RPBE ΔSCF on r²SCAN+rVV10 geometries gives an S atom (bonded to H and C, and to Co of the surface) of intact adsorbed EtSH on clean Si-Co-Si trilayer-terminated CoSi<sub>2</sub>(111) (coverage 0.91 per nm²) (remark: not checked against measurements) a core-level S 2p3/2 binding-energy shift (relative to S bonded to H and C in gaseous EtSH, after adding the adsorbate-free surface's work function) of -0.53 eV.